Simulation summary

OH adsorbed at a fluorinated α-Al₂O₃(1-102) surface carrying 8.2 singly coordinated and 8.2 bridging F atoms per nm², 0.82 intact molecules per nm²; r2SCAN+rVV10 (remark: the gap nearly closes, so it's sensitive to the cell and method; the surface is metastable, as it has a lower form; a bond of the surface opens); shortest adsorbate–surface O–Al distance 1.83 Å; largest change in oxygen-hydrogen bond length on adsorption -0.010 Å
adsorbed CF₃CCHC(CF₃)O on θ-CuAl₂(101) with mixed Al/Cu termination; rev-vdW-DF2; shortest O-Al distance (adsorbate O, surface Al) 1.88 Å; shortest C-Al distance (adsorbate C, surface Al) 2.01 Å; shortest C-Cu distance (adsorbate C, surface Cu) 2.09 Å; d(O–C) in the adsorbate 1.39 Å; longest C–C bond in the adsorbed species 1.50 Å; longest intra-adsorbate C-F bond length 1.39 Å